DFT results

| Crystal | System | Method | Remark | Reaction energy with each species adsorbed separately [eV] |
|---|---|---|---|---|
| reaction Ru(cymene)* → Ru(cyclo[C(CH(CH2)(CH3))CHCHC(CH3)CHCH])* + H* on Ru(10-15) | cymene: p-cymene | RPBE//rev-vdW-DF2 | this method puts whole depositions too far uphill | -0.36 |
| *CH2N → *CH2 + *N over Mo(110) | - | RPBE//rev-vdW-DF2 | not checked against measurements | -0.51 |